## Be₂Sn₂P₃Bi [P1, #1]
HSE03 results
computed band gap: 0.56 eV

## NbW3S6Se2 [Imm2], neutral S vacancy (next to 1 Nb and 2 W), 24-atom cell, from the pure elements
rev-vdW-DF2 results
remark: doubtful: it includes the strain energy of another functional's geometry
formation energy: 3.39 eV

## Rb4ICl7 [Amm2]
r2SCAN+rVV10 results
formation energy per atom: -1.53 eV/atom

## TiTa₃Co₇Cu [P3m1, #156], neutral Co vacancy defect (Vac(Co)) (next to 6 Co), cell size N_atoms = 36
DFT-r2SCAN results
remark: doubtful
average outward movement of the atoms coordinating the defect site: -0.072 angstrom
maximum displacement of a host atom from its unrelaxed position: 0.080 angstrom

## La6NSe3S2 [C2/m], (010) surface, 18.4 Å film
WC results
workfunction: 2.39 eV

## WPt2Cu [P4/mmm], (110) surface, 7.8 Å film
DFT-PBEsol results
surface energy: 2.73 J m-2

## Co₂AlSi₂ [P3̄m1, #164], Ir at the Co position (Ir(Co)), site fraction 1/18
optB86b-vdW results
remark: doubtful: it includes the strain energy of another functional's geometry
ΔE_sub: 0.23 eV

## Y₃RhIn₂Al₃ [P6̄2m, #189]
MGGAC results
remark: doubtful
D(E) averaged from about 0.2 eV below to about 0.2 eV above E_F: 0.349 states/eV per atom

## Ti4CN2 [P1]
r2SCAN+rVV10+SOC results
computed band gap: 0.00 eV

## Sr₂CaPd₃Sb₄ [C222, #21], Li at the Pd position (Li(Pd)) (8-fold site), site fraction 1/9
DFT-r2SCAN results
D(E) averaged from about 0.4 eV below to about 0.4 eV above E_F: 0.407 states/eV per atom

## LiBaP [P6̄m2, #187], Sr at the Ba position (Sr(Ba)), site fraction 1/8
DFT-HSE06 results
computed largest gap near E_F: 1.412 eV
computed HOMO-LUMO energy gap ΔE_HL: 1.412 eV

## IrCo8 [I4/mmm], (001) surface, 5.3 Å film
HSEsol results
remark: doubtful: the cells may be in different spin or electronic states, so their differences needn't come from the stated change
workfunction: 4.48 eV

## LaAg₃Zn₂ [P6/mmm, #191], neutral La self-interstitial (Laᵢ), cell size N_atoms = 36
r2SCAN+SOC results
remark: doubtful: a label or description may not fit the structure that was computed
D(E) averaged from about 0.4 eV below to about 0.4 eV above E_F: 0.466 states/eV per atom

## VNbCSn [P3̄m1, #164], neutral H in an interstitial position (Hᵢ), 32-atom cell, μ_i = μ_i(pure element)
AM05 results
remark: doubtful: it includes the strain energy of another functional's geometry
formation energy: 0.65 eV

## Ba₂IrO₄ (100) [I4/mmm, #139], 10.0 Å slab
DFT-HSE06 results
workfunction: 3.51 eV

## MnFe₃Co [Imm2, #44]
DFT (LDA) results
remark: doubtful: it includes the strain energy of another functional's geometry
formation energy per atom: -0.04 eV/atom